Computed values

Compound & Symmetry & measured & Theory & Result \\
\hline
KTlAu$_{2}$I$_{4}$ & #97 & - & r2SCAN+rVV10 & magnetic moment 0.0 μB/atom \\
Cs2PdBr6 & I4/mmm & - & HSE06 & calculated least direct gap 1.29 eV \\
Co$_{9}$H & #139 & - & r2SCAN & density 8.82 g/cm³; cohesive energy 4.45 eV/atom; states at Fermi level 0.638 per eV per atom \\
SrBr$_{2}$ & #12 & SrBr2 (P4/n): formation enthalpy = -171 kcal/mol (298 K) & r2SCAN & formation energy -2.4 eV/atom \\